Calculated properties

[HSE06] V_O in low-density a-InGaZnO4 (5.24 g/cm³), average over sites (remark: a learned potential made the glass; not checked against measurements; the RPA puts such levels lower in energy): transition level below conduction band (+2/0) = 0.21 eV, transition level below conduction band (+2/0, after any downhill hop at each charge) = 0.09 eV, transition level below conduction band (+2/0, with both charges kept at one site) = 0.27 eV
[HSE06] interstitial H in amorphous Ga2O3, 180-atom sample no. 6 (remark: a learned potential made the glass; not checked against measurements; the RPA puts such levels lower in energy): transition level below conduction band (+1/-1, between each charge's most stable site, counting only the hydride at -1) = -0.40 eV, transition level below conduction band (+1/-1, between each charge's most stable site) = -0.18 eV